According to DFT (r2SCAN), fcc Rh Σ3(112)[11̄0] symmetrical tilt grain boundary with Si solute (substituting for Rh 3.6 Å from the boundary plane, one solute atom per 0.71 nm²) (remark: this method missed its lab check) has a segregation energy from substitutional solution in bulk rhodium (negative when the solute is bound) of -0.03 eV.